Computed values

α-cristobalite SiO2(101) slab with 4.9 Si-H terminations per nm² of surface, reaction HfCl4 → HfCl3* + Cl* (opening one of the surface's Si-O bonds), 1.63 nm² surface unit cell, gas-phase pressure of 10 Pa by transition-state theory on HSE06-D3(BJ)//r2SCAN+rVV10 (remark: r2SCAN+rVV10 missed its lab check on sticking probabilities; the product can fall back, so it assumes a further step that takes 1 s; with estimated vibrations) => log₁₀ of the net reaction rate per surface site (s⁻¹) at 150 °C, side reactions ignored -19.7, log₁₀ of the net reaction rate per surface site (s⁻¹) at 250 °C, side reactions ignored -18.5, log₁₀ of the net reaction rate per surface site (s⁻¹) at 350 °C, side reactions ignored -17.8, log₁₀ of the net reaction rate per surface site (s⁻¹) at 450 °C, side reactions ignored -17.2
Mo(110) (clean surface), reaction [O]* + MoO2Cl2 → Cl* + [O]MoO2Cl* at a full inhibitor layer of pivalic acid (bound by tBuCOOH → C5H9O* + O* + ½ H2; 2.6 per nm²), 1.54 nm² surface unit cell, gas-phase pressure of 10 Pa by transition-state theory on rev-vdW-DF2//r2SCAN+rVV10 (remark: not checked against measurements; from a constrained structure, not a true saddle; the product can fall back, so it assumes a further step that takes 1 s; the top may be a constrained point on the way into the layer; with estimated vibrations) => log₁₀ of the net reaction rate per surface site (s⁻¹) at 250 °C, side reactions ignored -5.8, log₁₀ of the net reaction rate per surface site (s⁻¹) at 400 °C, side reactions ignored -7.7, log₁₀ of the net reaction rate per surface site (s⁻¹) at 550 °C, side reactions ignored -8.9
amorphous HfO2 with 6.7 OH per nm², reaction O-[C4H12NSi]* + HfI4 → O-HfI3* + [C4H12NSi]I at a full inhibitor layer of bis(dimethylamino)dimethylsilane (bound by SiMe2(NMe2)2 + H* → SiC4H12N* + C2H7N; 1.7 per nm²), less one molecule per cell,, 1.19 nm² cell, gas at 10 Pa by transition-state theory on rev-vdW-DF2//r2SCAN+rVV10 (remark: not checked against measurements; one patch of a glass that a learned potential made; with estimated vibrations) => log₁₀ of the net reaction rate per surface site (s⁻¹) at 150 °C, side reactions ignored -7.1, log₁₀ of the net reaction rate per surface site (s⁻¹) at 250 °C, side reactions ignored -6.2, log₁₀ of the net reaction rate per surface site (s⁻¹) at 350 °C, side reactions ignored -5.6
Cu(111) (clean surface), reaction Hf(OtBu)4 → Hf(OtBu)3* + OtBu* (Hf(OtBu)4 = tetrakis(tert-butoxo)hafnium) at a full inhibitor layer of butylphosphonic acid (bound by BuPO3H2 → PC4H10O3* + ½ H2; 5.4 per nm²), less one molecule per cell,, 1.48 nm² surface unit cell, gas-phase pressure of 10 Pa by transition-state theory on optB88-vdW//r2SCAN+rVV10 (remark: not checked against measurements; a surface atom is drawn up, over an unknown barrier; from a constrained structure, not a true saddle; the final products' energy is unknown; the inhibitors move aside, over an unknown barrier; the reference layer relaxed to a lower form; with estimated vibrations) => log₁₀ of the net reaction rate per surface site (s⁻¹) at 150 °C, side reactions ignored -30.7, log₁₀ of the net reaction rate per surface site (s⁻¹) at 250 °C, side reactions ignored -25.7, log₁₀ of the net reaction rate per surface site (s⁻¹) at 350 °C, side reactions ignored -22.3
a-Si3N4 with 4.3 NH2/nm² and 4.3 NH/nm², reaction Mo(CO)6 → Mo(CO)5* + CO at a full inhibitor layer of butanal (bound by butanal → C4H8O*; 0.9 per nm²), 1.16 nm² surface unit cell, gas-phase pressure of 10 Pa by transition-state theory on HSE06-D3(BJ)//r2SCAN+rVV10 (remark: not checked against measurements; its edge-sharing tetrahedra may be unusually reactive; one patch of a glass that a learned potential made; the slab has a lower form; with estimated vibrations) => log₁₀ of the net reaction rate per surface site (s⁻¹) at 150 °C, side reactions ignored -7.3, log₁₀ of the net reaction rate per surface site (s⁻¹) at 250 °C, side reactions ignored -6.0, log₁₀ of the net reaction rate per surface site (s⁻¹) at 350 °C, side reactions ignored -5.1
amorphous Al2O3 with 7.2 OH per nm², reaction C4H7O2* + H* → C3H8 + CO2* at a full inhibitor layer of butanoic acid (bound by nPrCOOH + OH* → C4H7O2* + H2O; 4.5 per nm²), 1.11 nm² cell by transition-state theory on rev-vdW-DF2//r2SCAN+rVV10 (remark: r2SCAN+rVV10 missed its lab check on layers' densities and losses; a product that is written as adsorbed lies loose; one patch of a glass that a learned potential made; other bonds change too; the loss may only thin the layer; the slab has a lower form; with estimated vibrations) => log₁₀ of the net reaction rate per surface site (s⁻¹) at 150 °C, side reactions ignored -14.8, log₁₀ of the net reaction rate per surface site (s⁻¹) at 250 °C, side reactions ignored -9.5, log₁₀ of the net reaction rate per surface site (s⁻¹) at 350 °C, side reactions ignored -5.8, log₁₀ of the net reaction rate per surface site (s⁻¹) at 450 °C, side reactions ignored -3.2
Ru(0001) (clean surface), reaction RuO4 → RuO3* + O* at a full inhibitor layer of pyridine (bound by pyridine → pyridine*; 2.5 per nm²), less one molecule per cell,, 1.57 nm² surface unit cell, gas-phase pressure of 10 Pa by transition-state theory on rev-vdW-DF2//r2SCAN+rVV10 (remark: not checked against measurements; from a constrained structure, not a true saddle; its electronic state is in doubt; with estimated vibrations) => log₁₀ of the net reaction rate per surface site (s⁻¹) at 150 °C, side reactions ignored 4.3, log₁₀ of the net reaction rate per surface site (s⁻¹) at 250 °C, side reactions ignored 4.3, log₁₀ of the net reaction rate per surface site (s⁻¹) at 350 °C, side reactions ignored 4.2
OH-covered Cu2O(100) (5.6 bridging OH per nm²), a model for native Cu oxide, reaction [C6H6N]* + Hf(NMe2)4 → NMe2* + [C6H6N]Hf(NMe2)3 (Hf(NMe2)4 = tetrakis(dimethylamido)hafnium) at a full inhibitor layer of aniline (bound by aniline + OH* → C6H6N* + H2O; 4.2 per nm²), less one molecule per cell,, 1.43 nm² surface unit cell, gas-phase pressure of 10 Pa by transition-state theory on rev-vdW-DF2//r2SCAN+rVV10 (remark: not checked against measurements; a higher saddle may lie on the way; an unconfirmed saddle; in the adsorbed product the ligand only bridges to the surface; the separated products may be too high; with estimated vibrations) => log₁₀ of the net reaction rate per surface site (s⁻¹) at 150 °C, side reactions ignored -29.4, log₁₀ of the net reaction rate per surface site (s⁻¹) at 250 °C, side reactions ignored -25.1, log₁₀ of the net reaction rate per surface site (s⁻¹) at 350 °C, side reactions ignored -22.1
clean (100)-oriented TiN surface, reaction [C4H4N]* + Ru(EtCp)2 → EtCp* + [C4H4N]Ru(EtCp)* (Ru(EtCp)2 = bis(ethylcyclopentadienyl)ruthenium) at a full inhibitor layer of pyrrole (bound by pyrrole → C4H4N* + ½ H2; 3.9 per nm²), 1.78 nm² surface unit cell, gas-phase pressure of 10 Pa by transition-state theory on r2SCAN+rVV10 (remark: not checked against measurements; from a constrained structure, not a true saddle; the constraint may raise the top; the product can fall back, so it assumes a further step that takes 1 s; with estimated vibrations) => log₁₀ of the net reaction rate per surface site (s⁻¹) at 150 °C, side reactions ignored -31.7, log₁₀ of the net reaction rate per surface site (s⁻¹) at 250 °C, side reactions ignored -28.3, log₁₀ of the net reaction rate per surface site (s⁻¹) at 350 °C, side reactions ignored -26.0
bare W(110), reaction [C4H3N]H* + HfCl4 → [C4H3N]HfCl3* + HCl at a full inhibitor layer of pyrrole (bound by pyrrole → C4H4N* + ½ H2; 4.7 per nm²), 1.48 nm² cell, gas at 10 Pa by transition-state theory on rev-vdW-DF2//r2SCAN+rVV10 (remark: not checked against measurements; with estimated vibrations) => log₁₀ of the net reaction rate per surface site (s⁻¹) at 150 °C, side reactions ignored -9.6, log₁₀ of the net reaction rate per surface site (s⁻¹) at 250 °C, side reactions ignored -8.0, log₁₀ of the net reaction rate per surface site (s⁻¹) at 350 °C, side reactions ignored -6.9
a-TiO2 (4.1 OH/nm²), reaction [C4H9S]* + Ti(NMe2)4 → NMe2* + [C4H9S]Ti(NMe2)3 (Ti(NMe2)4 = tetrakis(dimethylamido)titanium) at a full inhibitor layer of butanethiol (bound by BuSH + OH* → C4H9S* + H2O; 2.7 per nm²), less one molecule per cell,, 1.46 nm² surface unit cell, gas-phase pressure of 10 Pa by transition-state theory on HSE06-D3(BJ)//r2SCAN+rVV10 (remark: not checked against measurements; no saddle was found; one patch of a glass that a learned potential made; the adsorbed product is only the whole precursor, with a bridging ligand; the products lie above the transition state; with estimated vibrations) => log₁₀ of the net reaction rate per surface site (s⁻¹) at 150 °C, side reactions ignored -1.0, log₁₀ of the net reaction rate per surface site (s⁻¹) at 250 °C, side reactions ignored 1.7, log₁₀ of the net reaction rate per surface site (s⁻¹) at 350 °C, side reactions ignored 2.0
a-Ta2O5 (4.7 OH/nm²), reaction [C2H5O]* + Hf(NMe2)4 → NMe2* + [C2H5O]Hf(NMe2)3 (Hf(NMe2)4 = tetrakis(dimethylamido)hafnium) at a full inhibitor layer of ethanol (bound by EtOH + OH* → C2H5O* + H2O; 4.7 per nm²), less one molecule per cell,, 1.27 nm² surface unit cell, gas-phase pressure of 10 Pa by transition-state theory on rev-vdW-DF2//r2SCAN+rVV10 (remark: not checked against measurements; in the adsorbed product the ligand only bridges to the surface; no saddle was found; one patch of a glass that a learned potential made; the products lie above the transition state; the slab has a lower form; with estimated vibrations) => log₁₀ of the net reaction rate per surface site (s⁻¹) at 150 °C, side reactions ignored 4.1, log₁₀ of the net reaction rate per surface site (s⁻¹) at 250 °C, side reactions ignored 3.9, log₁₀ of the net reaction rate per surface site (s⁻¹) at 350 °C, side reactions ignored 2.7